Calculated properties

When an S atom (in SH; bonded to H, and to Al of the surface) of reacted H2S (split into SH (on Al) and H (on O)) on bare a-Al$_{2}$O$_{3}$ (adsorbed at an areal density of 0.90/nm²) is calculated with r2SCAN ΔSCF on r2SCAN+rVV10 geometries (remark: its lab check passed, but had no case like this; one small patch, and a learned potential made the glass; other products may be lower), the S 2p3/2 binding energy (referenced to the vacuum level of the adsorbate-free surface, calibrated to one measured line) is 167.66 eV. We ran RPBE ΔSCF on r2SCAN+rVV10 geometries on an S atom (in C4H4S; bonded to C, and to 2 Co of the surface) of reacted thiophene (rearranged) on pristine cobalt (0001) substrate (adsorbed at an areal density of 1.19/nm²) (remark: its lab check passed, but had no case like this; other products may be lower) and found that its binding energy E$_{b}$ of the sulfur 2p3/2 level with respect to the Fermi energy after calibration to one experimental line is 162.30 eV. When an S atom (bonded to H and C, and to 2 W of the surface) of intact adsorbed MeSH on pristine tungsten (110) substrate (adsorbed at an areal density of 0.88/nm²) is calculated with RPBE ΔSCF on r2SCAN+rVV10 geometries (remark: its lab check passed, but had no case like this; at best metastable, as a reacted form is lower), the binding energy E$_{b}$ of the sulfur 2p3/2 level with respect to the Fermi energy after calibration to one experimental line is 164.19 eV. We ran r2SCAN ΔSCF on r2SCAN+rVV10 geometries on an S atom (bonded to H and C, and to Hf of the surface; donating an H bond to O) of intact adsorbed EtSH on bare monoclinic HfO2(001) (coverage 0.95 per nm²) (remark: its lab check passed, but had no case like this; the surface is metastable, as it has a lower form; at best metastable, as a reacted form is lower) and found that its S 2p3/2 binding energy (referenced to the vacuum level of the adsorbate-free surface, calibrated to one measured line) is 169.12 eV. When an S atom (bonded to 2 C) of gaseous thiophene (one molecule in free space) is calculated with RPBE ΔSCF on r2SCAN+rVV10 geometries, the binding energy E$_{b}$ of the sulfur 2p3/2 level with respect to the vacuum level on a scale anchored to one measured peak is 169.78 eV and the S 2p3/2 CLS relative to S coordinated to 2 H in an isolated H$_{2}$S molecule is -0.42 eV. We ran PBEsol ΔSCF on r2SCAN+rVV10 geometries on an S atom (in O2S; bonded to 2 O, and to O of the surface) of reacted SO2 (inserted into a surface Si-O bond) on a-SiO$_{2}$ (4.1 OH/nm²) (adsorbed at an areal density of 0.69/nm²) (remark: its lab check passed, but had no case like this; one small patch, and a learned potential made the glass; the surface is metastable, as it has a lower form; other products may be lower) and found that its S 2p3/2 binding energy (referenced to the vacuum level of the adsorbate-free surface, calibrated to one measured line) is 173.81 eV. We ran PBEsol ΔSCF on r2SCAN+rVV10 geometries on an S atom (bonded to 4 F) of gaseous sulfur tetrafluoride (SF4) (isolated molecule) and found that its binding energy E$_{b}$ of the sulfur 2p3/2 level with respect to the vacuum level on a scale anchored to one measured peak is 177.05 eV and its S 2p3/2 CLS relative to S coordinated to 2 H in an isolated H$_{2}$S molecule is 6.85 eV. When an S atom (bonded to H and C, and to Ti of the surface) of intact adsorbed EtSH on pristine (001) facet of C54-type TiSi$_{2}$ (adsorbed at an areal density of 0.64/nm²) is calculated with r2SCAN ΔSCF on r2SCAN+rVV10 geometries (remark: its lab check passed, but had no case like this; the thin slab distorts; the surface is metastable, as it has a lower form), the binding energy E$_{b}$ of the sulfur 2p3/2 level with respect to the Fermi energy after calibration to one experimental line is 163.95 eV. We ran r2SCAN ΔSCF on r2SCAN+rVV10 geometries on an S atom (in C2H5S; bonded to C, and to 3 Y of the surface) of the adsorbed product of the step OH* + EtSH → SEt* + H2O on hydroxylated (111)-oriented slab of bixbyite Y$_{2}$O$_{3}$ with 3.1 bridged OH groups per nm² (adsorbed at an areal density of 0.52/nm²) (remark: its lab check passed, but had no case like this; the product may have lower forms) and found that its S 2p3/2 binding energy (referenced to the vacuum level of the adsorbate-free surface, calibrated to one measured line) is 165.69 eV. When an S atom (in C2H5S; bonded to C, and to Si of the surface) of reacted EtSH (split into C2H5S (on Si) and H (on Si)) on bare Si(100), with buckled dimers (p(2×2)) (coverage 0.85 per nm²) is calculated with HSE06 ΔSCF on r2SCAN+rVV10 geometries (remark: its lab check passed, but had no case like this; other products may be lower), the S 2p3/2 binding energy (referenced to the vacuum level of the adsorbate-free surface, calibrated to one measured line) is 167.17 eV. We ran r2SCAN ΔSCF on r2SCAN+rVV10 geometries on an S atom (in C4H4S; bonded to C, and to 2 Ru and Al of the surface) of reacted thiophene (rearranged) on bare RuAl (110) substrate (adsorbed at an areal density of 1.00/nm²) (remark: its lab check passed, but had no case like this; other products may be lower) and found that its binding energy E$_{b}$ of the sulfur 2p3/2 level with respect to the Fermi energy after calibration to one experimental line is 162.44 eV. When an S atom (in F3S; bonded to 3 F, and to 3 Ir of the surface) of reacted SF4 (split into F3S (on Ir) and F (on Ir)) on pristine iridium (111) substrate (adsorbed at an areal density of 0.98/nm²) is calculated with RPBE ΔSCF on r2SCAN+rVV10 geometries (remark: its lab check passed, but had no case like this; other products may be lower), the binding energy E$_{b}$ of the sulfur 2p3/2 level with respect to the Fermi energy after calibration to one experimental line is 166.05 eV. When an S atom (bonded to 2 C, and to Mo of the surface) of intact adsorbed thiophene on Mo(110), with half a layer of O in threefold hollows (2×1) (coverage 0.89 per nm²) is calculated with RPBE ΔSCF on r2SCAN+rVV10 geometries (remark: its lab check passed, but had no case like this), the binding energy E$_{b}$ of the sulfur 2p3/2 level with respect to the Fermi energy after calibration to one experimental line is 163.99 eV. When an S atom (bonded to H and C, and to Ni of the surface) of intact adsorbed BuSH on bare NiAl(110) (coverage 1.08 per nm²) is calculated with RPBE ΔSCF on r2SCAN+rVV10 geometries (remark: its lab check passed, but had no case like this), the binding energy E$_{b}$ of the sulfur 2p3/2 level with respect to the Fermi energy after calibration to one experimental line is 163.63 eV. We ran r2SCAN ΔSCF on r2SCAN+rVV10 geometries on an S atom (bonded to H and C, and to Zr of the surface; donating an H bond to O) of intact adsorbed EtSH on clean m-ZrO$_{2}$($\bar{1}$11) (adsorbed at an areal density of 0.75/nm²) (remark: its lab check passed, but had no case like this) and found that its S 2p3/2 binding energy (referenced to the vacuum level of the adsorbate-free surface, calibrated to one measured line) is 168.30 eV. We ran r2SCAN ΔSCF on r2SCAN+rVV10 geometries on a surface S atom (bonded to Zn, and to Mo of the adsorbate; accepting 2 H bonds from S; 0.2 Å below the adsorbate-free surface's top heavy atom) beside the adsorbed product of the step S-H* + MoO2Cl2 → S-MoO2Cl* + HCl on zinc-blende ZnS(110), with one H2S for each top Zn, a third of them split into SH and H (adsorbed at an areal density of 0.82/nm²) (remark: its lab check passed, but had no case like this; the surface is metastable, as it has a lower form; the product may have lower forms) and found that its S 2p3/2 binding energy (referenced to the vacuum level of the adsorbate-free surface, calibrated to one measured line) is 166.64 eV, its sulfur 2p3/2 core-electron binding energy shift (ΔCEBE) from the same level in the substrate is 0.27 eV, its initial-state component of the S 2p3/2 binding energy shift with respect to the substrate line is 0.04 eV and its S 2p3/2 XPS shift due to final-state effects, measured from the substrate's own peak is 0.23 eV. When an S atom (bonded to 6 F) of gaseous sulfur hexafluoride (SF6) (isolated molecule) is calculated with PBEsol ΔSCF on r2SCAN+rVV10 geometries, the binding energy E$_{b}$ of the sulfur 2p3/2 level with respect to the vacuum level on a scale anchored to one measured peak is 179.57 eV and the S 2p3/2 CLS relative to S coordinated to 2 H in an isolated H$_{2}$S molecule is 9.37 eV. When an S atom (bonded to C, and to Rh of the surface) of intact adsorbed COS on bare Rh(111) (coverage 1.01 per nm²) is calculated with PBEsol ΔSCF on r2SCAN+rVV10 geometries (remark: its lab check passed, but had no case like this; at best metastable, as a reacted form is lower), the binding energy E$_{b}$ of the sulfur 2p3/2 level with respect to the Fermi energy after calibration to one experimental line is 163.43 eV. We ran PBEsol ΔSCF on r2SCAN+rVV10 geometries on an S atom (in C2H5S; bonded to C, and to 3 Ru of the surface) of the adsorbed product of the step EtSH → SEt* + H* (EtSH dissociates at a bond to H) on pristine ruthenium (0001) substrate (adsorbed at an areal density of 0.99/nm²) (remark: its lab check passed, but had no case like this; the product may have lower forms) and found that its binding energy E$_{b}$ of the sulfur 2p3/2 level with respect to the Fermi energy after calibration to one experimental line is 162.91 eV. We ran PBEsol ΔSCF on r2SCAN+rVV10 geometries on an S atom (in F4S, which has no bond to the surface; bonded to 4 F) of reacted SF6 (split into F4S (with no bond to the surface) and 2 × F (on Ti)) on O-terminated TiN(111) (1 ML of O on the sites of the next N layer, with H on one third of the O atoms) (adsorbed at an areal density of 1.08/nm²) (remark: its lab check passed, but had no case like this; an idealized termination; other products may be lower; a charge-transfer final state, so the main line may lie higher) and found that its binding energy E$_{b}$ of the sulfur 2p3/2 level with respect to the Fermi energy after calibration to one experimental line is 168.14 eV. We ran r2SCAN ΔSCF on r2SCAN+rVV10 geometries on an S atom (in CH3O3S, which has no bond to the surface; bonded to 3 O and C; accepting an H bond from N) of reacted MeSO3H (split into CH3O3S (with no bond to the surface) and H (on N)) on (0001)-oriented β-Si$_{3}$N$_{4}$ with surface concentrations of 6.0 × 10¹⁴ NH$_{2}$/cm² and 6.0 × 10¹⁴ NH/cm² (adsorbed at an areal density of 0.67/nm²) (remark: its lab check passed, but had no case like this; other products may be lower) and found that its S 2p3/2 binding energy (referenced to the vacuum level of the adsorbate-free surface, calibrated to one measured line) is 171.76 eV. We ran HSE06 ΔSCF on r2SCAN+rVV10 geometries on an S atom (in F4S, which has no bond to the surface; bonded to 4 F) of reacted SF6 (split into F4S (with no bond to the surface) and 2 × F (on Si)) on H/Si$_{0.5}$Ge$_{0.5}$(100)-(2×1) with two H per dimer, one on each atom (adsorbed at an areal density of 0.82/nm²) (remark: its lab check passed, but had no case like this; one random arrangement of the alloy; other products may be lower; less sure, as electrons probably drifted into a level that the hole pulls down; a charge-transfer final state, so the main line may lie higher) and found that its S 2p3/2 binding energy (referenced to the vacuum level of the adsorbate-free surface, calibrated to one measured line) is 174.40 eV.